{"compound": "bare Si(100), with buckled dimers (p(2×2))", "system": "surface Si atom (bonded to 3 Si, and to Cl of the adsorbate; 0.6 Å below the adsorbate-free surface's top heavy atom; one of 2 alike) beside intact adsorbed HfCl4, coverage 0.85 per nm²", "method": "r2SCAN+rVV10", "remark": "at best metastable, as a reacted form is lower", "min. Si-Si bond distance [Å]": 2.33, "largest bonded Si–Si distance [Å]": 2.39, "Si–Cl(ads) bond length [Å]": 2.28}